| Formula | Symmetry | Theory | Volume [Å³ per atom] |
|---|---|---|---|
| Sn4Ge7Si | P3m1 | DFT-r2SCAN | 26.5 |